Calculated properties

Within rev-vdW-DF2, the reaction Ti(N(CH3)2)2* → Ti(CH3NCH2)(N(CH3)2)* + H* on Si/Ti-terminated C54-TiSi2(131) (axes a < b < c) (remark: this method missed its lab check) is found to have an activation barrier from the adsorbed reactant of 0.48 eV.

An O atom (bonded to 2 In and 1 Ga at 1.84 to 2.12 Å) in amorphous InGaZnO4 of low density (5.24 g/cm³) (defect-free, quenched sample 1) was studied in LAK on r2SCAN geometries (remark: such values missed their lab check; a learned potential made the glass), where its quadrupole coupling C_Q of ¹⁷O equals 4.07 MHz.

Within PBEsol on HSE06 geometries, an As substitutional on Zn in B4 ZnO (charge +2, spin 1/2, about C3v symmetry, nucleus: Zn with 4 O at 1.93 to 2.09 Å, 3.33 Å from the atom with the most spin, mean of 6 alike) (remark: this charge is never the stable one; the isotropic part lacks core polarization) is found to have an isotropic ⁶⁷Zn hyperfine coupling a of 7.64 MHz and an axial ⁶⁷Zn hyperfine coupling b (A∥ = a + 2b) of 0.67 MHz.

An O atom (bonded to 3 Ga; 2.98 Å from the defect) at an O vacancy (charge 0; the missing O was bonded to 3 Ga; nearest metals Ga at 1.3 Å, Ga at 1.7 Å, Ga at 2.4 Å, Ga at 3.3 Å and Ga at 3.7 Å) in Ga<sub>2</sub>O<sub>3</sub> in the amorphous state was studied in LAK on r2SCAN geometries (remark: such values missed their lab check; a learned potential made the glass), where its quadrupole coupling C_Q of ¹⁷O equals 5.73 MHz.

the homogeneous gas reaction BCl<sub>3</sub> + SiH<sub>3</sub> → BCl<sub>2</sub> + SiH<sub>3</sub>Cl (abstraction route) was studied in transition-state theory with Eckart tunneling on ωB97M-V//ωB97X-D3(BJ), where its log10 of the reaction probability per collision (100 °C, high-pressure limit) equals -11.2, its log10 of the reaction probability per collision (200 °C, high-pressure limit) equals -9.7, its log10 of the reaction probability per collision (300 °C, high-pressure limit) equals -8.7 and its log10 of the reaction probability per collision (400 °C, high-pressure limit) equals -7.9.

Within r2SCAN on HSE06 geometries, F on O's site next to Mg on Si's site in alpha-quartz SiO2 (space group P3221) (charge 0, spin 1/2, about C1 symmetry, nucleus: O with 2 Si at 1.60 to 1.62 Å, 2.56 Å from the atom with the most spin) (remark: HSE06, which gave the structure, may spread the hole too far; in a test radical the isotropic part was over 25% off the all-electron value) is found to have an isotropic ¹⁷O hyperfine coupling a of -8.16 MHz and an axial ¹⁷O hyperfine coupling b (A∥ = a + 2b) of -8.11 MHz.

Within HSE06 on r2SCAN geometries, a Zn atom (bonded to 4 O; 2.59 Å from the defect) at interstitial H (charge -1; as a hydroxyl; nearest metals Ga at 2.5 Å, Ga at 2.5 Å, Zn at 2.5 Å, Zn at 2.6 Å and Zn at 2.8 Å) in Ga-Zn-O in the amorphous phase (Ga:Zn at. ratio 1:1) (remark: such values missed their lab check; a learned potential made the glass; metals trap two of the electrons, and in HSE06 such forms are almost never as stable as charge +1) is found to have a quadrupole coupling C_Q of ⁶⁷Zn of 24.8 MHz.

COOH_ad → CO<sub>2</sub>_ad + H_ad on δ-Ni<sub>2</sub>Si (100) (Ni-terminated, axes b < a < c) was studied in RPBE//rev-vdW-DF2 (remark: not checked against measurements), where its reaction energy (each species adsorbed separately) equals 0.07 eV.

Within transition-state theory on r2SCAN+rVV10, the reaction C4H9* → C4H8 + H* at a full inhibitor layer of butanethiol (bound by BuSH → C4H9* + S* + ½ H2; 2.7 per nm²) on clean (110) surface of tungsten (1.48 nm² surface unit cell) (remark: this method missed its lab check on layers' densities and losses) is found to have a log10 of the rate constant of desorption of the gaseous product in s⁻¹ (250 °C) of 6.1.

Experimentally, TaB2 (P6/mmm) has a = 3.088 Å (AlB2 type, X-ray diffraction). Within PBEsol, hexagonal TaB<sub>2</sub> is found to have a lattice constant a of 3.087 Å and a lattice constant c of 3.281 Å.

Within ωB97M-V//ωB97X-D3(BJ), gaseous HfCp2 (name: bis(cyclopentadienyl)hafnium) (remark: not checked against measurements; a ground state's spin is unsure; more diffuse functions might bind the anion more) is found to have an adiabatic electron affinity of 0.09 eV.

gaseous RuF6 (name: ruthenium hexafluoride) was studied in r2SCAN-D4//ωB97X-D3(BJ) (remark: not checked against measurements; a ground state's spin is unsure; the ion may have a lower form), where its adiabatic ionization energy equals 13.89 eV.

AlMe3 adsorbed on Si(111), with one OH on each top Si atom (coverage 0.87 per nm², intact) was studied in RPA@PBEsol//r2SCAN+rVV10 (remark: not checked against measurements; an idealized termination; counts from the monomer, though the vapour can be largely dimers), where its adsorption energy (negative if bound) equals -0.91 eV.

Within rev-vdW-DF2//r2SCAN+rVV10, the reaction C5H13O3Si* + H* → C5H14O3Si at a full inhibitor layer of trimethoxy(propyl)silane (bound by Si(nPr)(OMe)3 + H* → SiC5H13O2* + CH4O; 2.5 per nm²) on amorphous HfO2 with 6.7 OH per nm² (1.19 nm² cell) (remark: r2SCAN+rVV10 missed its lab check on layers' densities and losses; a higher saddle may lie on the way; one patch of a glass that a learned potential made) is found to have an activation barrier of 1.03 eV.

Within rev-vdW-DF2, tricarbonyl(2,3-dimethylbutadiene)ruthenium adsorbed on Ru(0001), with a quarter layer of O in hcp hollows (2×2) (molecularly adsorbed at 0.99 per nm²) (remark: at best metastable, as a reacted form is lower in r2SCAN+rVV10) is found to have a shortest bond from adsorbate Ru to surface Ru of 2.73 Å.

the second intermediate in the aqueous cleavage of the Si-C bond of Si(OSiH3)3-CH3 (a cluster model of a low-k organosilicate) by NH2O⁻ (3 further explicit waters, etchant at 1 mol/L, associative path; at this point: adduct) was studied in ωB97M-V/SMD//B3LYP-D4, where its Si-C Wiberg bond order (bond to the leaving group) equals 0.70, its intrinsic atomic orbital charge on the central Si equals 1.69 e and its intrinsic atomic orbital charge on the leaving C equals -0.89 e.

Within harmonic transition-state theory on r2SCAN+rVV10//rev-vdW-DF2, Al(CH<sub>3</sub>)<sub>3</sub>Cl* + RuCl(CO)<sub>3</sub>* → Ru(CH<sub>3</sub>)Cl(CO)<sub>3</sub>* + Al(CH<sub>3</sub>)<sub>2</sub>Cl* on RuAl(100) (Al termination) (remark: the same calculation in rev-vdW-DF2 missed its lab check on barriers) is found to have a log10 of the backward rate constant in s⁻¹ (300 °C, per site at unit coverages) of 8.5.

Within harmonic transition-state theory on RPBE//rev-vdW-DF2, the reaction Al(iPr-amd)I2* → Al(iPr-amd)I* + I* on Al/Co-terminated CoAl(110) (iPr-amd: N,N'-diisopropylacetamidinate) (remark: a bond is so stretched that an adsorbate may be little more than its pieces; the program warned about an electronic state) is found to have a log10 of the backward rate constant in s⁻¹ (300 °C, per site at unit coverages) of 6.5.

Within r2SCAN+rVV10, one Sr atom on free-standing monolayer h-BN with a six-atom hole (one ring) whose 6 rim atoms each carry one H (where it lands) is found to have a Bader charge of Sr of 0.26 e, a Hirshfeld moment of Sr of 0.00 μB, a net spin moment of 0 μB and a shortest Sr-N distance of 3.01 Å.

the gas-phase reaction W(NMe2)6 → WH(NMe2)5 + MeN=CH2 was studied in PBE0-D3(BJ) (remark: not checked against measurements), where its reaction enthalpy at 298 K equals 179.5 kJ/mol and its reaction entropy at 298 K and 1 bar equals 227 J/(mol K).

The reaction benzaldehyde → benzaldehyde* (bound by its C and its O) on amorphous Al<sub>2</sub>O<sub>3</sub> with 7.2 OH/nm² (1.11 nm² slab cell, gas phase at 10 Pa) was studied in transition-state theory on HSE06-D3(BJ)//r2SCAN+rVV10 (remark: r2SCAN+rVV10 missed its lab check on sticking probabilities; one patch of a glass that a learned potential made; the slab has a lower form; with estimated vibrations), where its log10 of the rate constant of the reaction from the adsorbed state in s⁻¹ (250 °C) equals 1.5.

Within rev-vdW-DF2, CH<sub>3</sub>CCHC(CH<sub>3</sub>)O on Co/Si-terminated CoSi(100) is found to have a net Bader charge on the adsorbate of -1.73 e, a work function change on adsorption (one adsorbate per 1.17 nm²) of -0.34 eV and a highest harmonic wavenumber of the adsorbate of 3016 cm-1.

Within r2SCAN, monoclinic (P21/c) Hf0.5Zr0.5O2 with Gd on 6.25% of the cation sites and compensating vacancies on 1.56% of the O sites (clamped to the polar phase's (001) plane at 0% biaxial strain, in its own lowest orientation, one quasi-random Hf15Zr15Gd2O63 cell) (remark: not checked against measurements) is found to have a mean static permittivity (at fixed strain) of 18.6, a static permittivity normal to the film (at fixed strain, with its long axis along the film's normal and its twofold axis in the film's plane) of 16.0, a mean optical permittivity of 4.65, a lowest principal static permittivity (at fixed strain) of 15.7, a middle principal static permittivity (at fixed strain) of 19.9 and a highest principal static permittivity (at fixed strain) of 20.3.

the gas-phase ion-pair formation e⁻ + CF3SF5 → SF5⁻ + CF3⁺ + e⁻ (parent molecule: trifluoromethylsulfur pentafluoride) was studied in PBE0-D3(BJ)//ωB97X-D3(BJ) (remark: not checked against measurements), where its thermochemical threshold energy at 0 K equals 7.74 eV.

adsorbed SiH<sub>3</sub> on the Ni/Si-terminated (111) surface of NiSi (1.16 nm² surface supercell) was studied in optB88-vdW//rev-vdW-DF2 (remark: not checked against measurements), where its mean formation energy per adsorbate (0.9 per nm², against SiH4(g) and H2(g)) equals -0.89 eV, its mean formation energy per adsorbate (2.6 per nm², against SiH4(g) and H2(g)) equals -0.86 eV, its mean formation energy per adsorbate (3.5 per nm², against SiH4(g) and H2(g)) equals -0.79 eV, its mean formation energy per adsorbate (4.3 per nm², against SiH4(g) and H2(g)) equals -0.71 eV, its mean formation energy per adsorbate (5.2 per nm², against SiH4(g) and H2(g)) equals -0.64 eV and its mean formation energy per adsorbate (6.0 per nm², against SiH4(g) and H2(g)) equals -0.53 eV.

A C atom (bonded to 3 H and C; one of 4 alike) of intact adsorbed SiH3(NiPr2) on pristine copper (111) substrate (adsorbed at an areal density of 1.14/nm²) was studied in r2SCAN ΔSCF on r2SCAN+rVV10 geometries (remark: its lab check passed, but had no case like this; at best metastable, as a reacted form is lower; the hole is probably overscreened in this small cell), where its core-level C 1s binding energy (from the Fermi level, calibrated to one measured line) equals 284.58 eV.

Within PBEsol + a Boltzmann size-effect model, PdBi (space group P6<sub>3</sub>/mmc, #194) (orientation-averaged, single crystal, diffuse surface scattering (p = 0)) (remark: not checked against measurements; its bulk resistivity comes from a calculation that missed its lab check) is found to have a thin-film resistivity at 295 K (5 nm thick) of 20.9 μΩ cm, a thin-film resistivity at 295 K (10 nm thick) of 16.1 μΩ cm, a thin-film resistivity at 295 K (20 nm thick) of 13.6 μΩ cm and a thin-film resistivity at 295 K (50 nm thick) of 12.1 μΩ cm.

hydrogen interstitial close to the amorphous HfO<sub>2</sub>/amorphous InGaZnO<sub>4</sub> interface (5.2 Å inside a-HfO<sub>2</sub> from interface 1, coordinated by 1 O (q = +1) or 2 Hf (q = -1)) was studied in r2SCAN (remark: one site in one model; one charge is only metastable; not converged with the cell's size; the same calculation in HSE06 missed its lab check), where its transition level above valence band of amorphous InGaZnO4 (+1/-1) equals 3.24 eV.

Within r2SCAN with semicore states, an O atom (bonded to 3 In at 2.05 to 2.16 Å) in amorphous oxide with a metal composition of In:Ga:Zn = 10:1:1 (pristine structure from quench run 4) (remark: such values missed their lab check; a learned potential made the glass) is found to have a quadrupole coupling C_Q of ¹⁷O of 4.64 MHz.

a free pair of neutral iron and thallium atoms (lowest-energy state found, with respect to the isolated atoms) was studied in scalar-relativistic Hartree-Fock (remark: not checked against measurements; lacks spin-orbit coupling, which matters here), where its interaction energy (1.6 Å apart) equals 18.15 eV, its interaction energy (1.8 Å apart) equals 8.511 eV, its interaction energy (2 Å apart) equals 4.100 eV, its interaction energy (2.2 Å apart) equals 2.034 eV and its interaction energy (2.4 Å apart) equals 0.874 eV.

MoO2Cl2 adsorbed on a full inhibitor layer of trichloro(propyl)silane (bound by Si(nPr)Cl3 + H* → SiC3H7Cl2* + HCl; 2.6 per nm²), less one molecule per cell, on a-Si<sub>3</sub>N<sub>4</sub> with 4.3 NH<sub>2</sub>/nm² and 4.3 NH/nm² (1.16 nm² slab cell, gas phase at 10 Pa) was studied in transition-state theory on optB88-vdW//r2SCAN+rVV10 (remark: not checked against measurements; one patch of a glass that a learned potential made; the slab has a lower form; with estimated vibrations), where its log10 of the equilibrium fractional coverage by the intact molecule, ignoring reactions (400 °C) equals -8.1.

Within BEEF-vdW on rev-vdW-DF2 geometries, an ordered monolayer of the phosphonic acid C18H39O3P (R-PO(OH)2 → RPO3H* + ½ H2, R = octadecyl) on pristine (111) facet of Au (surface density 4.58 molecules per nm², 1 in each cell) (remark: not checked against measurements; without the herringbone reconstruction) is found to have a reaction energy per molecule (from the uncoated surface and the gas, negative if favourable) of -1.07 eV and a work function of the uncoated surface of 5.33 eV.